Sr2MnGeO6 (space group Fm-3m, #225) was studied in r2SCAN+rVV10, where its ⟨γ⟩_Wulff equals 1.41 J/m², its Wulff shape flatness equals 1, its equilibrium crystal shape (ECS) elongation equals 1, its Wulff shape sphericity Ψ equals 0.96 and its energy of formation of a 5 nm nanocrystal equals -2.480 eV atom⁻¹.